gaseous AsH(NEt2)2⁺, doublet, cation of: bis(diethylamino)arsine | ωB97X-D3(BJ) | As-H distance (center to ligand) 1.523 Å | shortest As-N distance (center to ligand) 1.763 Å | longest As-N distance (center to ligand) 1.953 Å | smallest H-As-N angle 88 degrees | largest H-As-N angle 100 degrees | N-As-N angle 102 degrees